Simulation summary

[PBEsol on HSE06 geometries] InP, In self-interstitial, charge +2, spin 1/2, about Td symmetry, nucleus: P with 4 In at 2.55 Å, 10.55 Å from the atom with the most spin, mean of 12 alike (remark: the isotropic part lacks core polarization; in a test radical the isotropic part was over 25% off the all-electron value): isotropic ³¹P hyperfine coupling constant = 8.84 MHz, axial hyperfine parameter b of phosphorus-31 (with A∥ = a + 2b) = 1.06 MHz
[HSE06 hybrid DFT] GaP, Ga self-interstitial, charge +2, spin 1/2, about Td symmetry, nucleus: P with 4 Ga at 2.33 to 2.37 Å, 4.57 Å from the atom with the most spin, mean of 12 alike (remark: the isotropic part lacks core polarization): isotropic ³¹P hyperfine coupling constant = 10.5 MHz, axial hyperfine parameter b of phosphorus-31 (with A∥ = a + 2b) = 2.14 MHz